{"compound": "orthorhombic copper germanate", "system": "nickel dopant on a copper site, 1 of 6 replaced", "method": "N12", "remark": "not the ground state; doubtful: it includes the strain energy of another functional's geometry", "substitution energy [eV]": 0.12}
{"compound": "K2SCl4Br2", "space_group": "#87", "method": "DFT-PBEsol", "Debye temperature from elastic constants [K]": 170.1}
{"compound": "Ta4WCr", "space_group": "#123", "system": "neutral missing tantalum atom (next to 1 Cr, 9 Ta and 4 W), 24-atom cell, chemical potentials of the pure elements", "method": "DFT-HSE06", "remark": "doubtful: it includes the strain energy of another functional's geometry", "E_form [eV]": 3.91}
{"compound": "Hf2ZrC2N", "space_group": "P3m1", "system": "(11-20) surface, 6.5 Å film", "method": "r2SCAN+SOC", "work function Φ [eV]": 3.13}
{"compound": "Ca2MgNi4Sb3", "space_group": "#115", "system": "indium dopant on a magnesium site, 1 of 4 replaced", "method": "DFT-HSE06", "density of states N(E) averaged over approximately E_F ± 0.4 eV [states/eV per atom]": 0.388}
{"compound": "ordered Sn0.25Ge0.75Se2", "space_group": "#5", "system": "tellurium dopant on a selenium site (site 4 of 4), 1 of 24 replaced", "method": "DFT-HSE06", "calculated widest band gap in the vicinity of the Fermi level [eV]": 2.324, "calculated ε(lowest unoccupied) − ε(highest occupied) [eV]": 2.324}
{"compound": "(110) K3NbSe2Te2 surface", "space_group": "#42", "system": "film thickness 12.1 Å", "method": "r2SCAN+D3(BJ)", "E_surf [J/m^2]": 0.30}
{"compound": "CsB2TaO6", "space_group": "Pmn21", "system": "Ga substituting for B, 25% Ga", "method": "DFT-HSE06", "average nearest-neighbor distance at the 3-coordinate dopant site [angstrom]": 1.890, "relative variation of the volume per atom [%]": -3.407}
{"compound": "LiRuF6", "space_group": "#149", "system": "neutral interstitial helium atom, 24-atom cell, chemical potentials of the pure elements", "method": "PET-OMat-S (machine-learned potential)", "E_form [eV]": 0.46}
{"compound": "GeBi2Te4", "space_group": "R-3m", "method": "HISS", "calculated widest band gap in the vicinity of the Fermi level [eV]": 1.147, "calculated ε(lowest unoccupied) − ε(highest occupied) [eV]": 1.147, "measured": "band gap = 0.19 eV (trigonal)"}
{"compound": "Hf3ZrC2N2", "space_group": "#160", "method": "HISS", "density of states N(E) averaged over approximately E_F ± 0.2 eV [states/eV per atom]": 0.180}
{"compound": "YInSe3", "space_group": "R3m", "method": "PET-MAD-S 1.6+D3(BJ) (machine-learned potential)", "VRH shear modulus G [GPa]": 18.70, "Young's modulus E in the Hill approximation [GPa]": 47.58, "elastic modulus C11 [GPa]": 81.10, "elastic modulus C12 [GPa]": 24.72, "elastic modulus C13 [GPa]": 16.69, "elastic modulus C33 [GPa]": 47.74}
{"compound": "V7Sn", "space_group": "I4/mmm", "system": "(100) surface, 8.5 Å film", "method": "DFT-HSE06", "remark": "doubtful: it includes the strain energy of another functional's geometry", "E_surf [J/m^2]": 2.47}
{"compound": "GaAl2N3", "space_group": "I-4m2", "system": "(100) surface, 7.8 Å film", "method": "r2SCAN+D3(BJ)", "E_vac − E_CBM [eV]": 3.19}
{"compound": "AlB2-type yttrium diboride", "system": "indium dopant on an yttrium site, 1 of 8 replaced", "method": "DFT-PBEsol", "density of states N(E) averaged over approximately E_F ± 0.4 eV [states/eV per atom]": 0.310}
{"compound": "ilmenite NiTiO3", "space_group": "R-3", "system": "Pt substituting for Ni, 1 in 8", "method": "DFT-r2SCAN", "remark": "not the ground state", "calculated widest band gap in the vicinity of the Fermi level [eV]": 0.953, "calculated ε(lowest unoccupied) − ε(highest occupied) [eV]": 0.689}